DFT results

## slab model of the tetragonal HfO2 (100) surface (P42/nmc, free-standing, 8 cation layers), planes indexed using lattice constants 3.6, 3.6, 5.2 Å, after adsorption of 1 H2O on each face of the 37 Å² cell
r2SCAN+rVV10 results
remark: not checked against measurements; it may have no barrier to the lower form; sensitive to the arrangement of H; only metastable
deviation of the cation interplanar spacing d_7,8 from its bulk value (planes indexed from the higher-vacuum-level surface): -18.8 %

## Pca2_1 Hf0.5Zr0.5O2 (011) slab in vacuum (8 cation layers), polar axis c, Hf and Zr in alternate planes, in-plane lattice relaxed, with areas as cut, with 1 × (OH⁻ added on the positive face and H⁺ added on the negative face) per 37 Å² cell
r2SCAN+rVV10 results
remark: not checked against measurements
relaxation of the metal-layer spacing d_7,8 compared with the bulk crystal (first layer on the positive side of the polarization): -8.4 %

## 10-cation-layer free-standing (11-20) slab of hexagonal wurtzite GaN (P63mc), adsorbate density 3 H2O/29 Å² on each face
r2SCAN+rVV10 results
remark: not checked against measurements; some molecules are loosely bound and turn easily; sensitive to the arrangement of H
deviation of the cation interplanar spacing d_7,8 from its bulk value (planes indexed from the higher-vacuum-level surface): 0.7 %
deviation of the cation interplanar spacing d_8,9 from its bulk value (planes indexed from the higher-vacuum-level surface): -1.6 %
deviation of the cation interplanar spacing d_9,10 from its bulk value (planes indexed from the higher-vacuum-level surface): 2.7 %

## a free-standing (011) film of 8 cation layers cut from polar orthorhombic (Pca21) ZrO2, polar axis c, 1×2 cell, with 1 × (OH⁻ added on the positive face and H⁺ added on the negative face) per 76 Å² cell
r2SCAN+rVV10 results
remark: not checked against measurements
relaxation of the metal-layer spacing d_7,8 compared with the bulk crystal (first layer on the positive side of the polarization): -13.7 %

## a free-standing (210) film of 14 cation layers cut from rock salt (Fm-3m) MgO, bare
r2SCAN+rVV10 results
remark: this method missed its lab check
Δd_7,8/d_bulk (cation layers counted from the surface, average of both surfaces): 0.1 %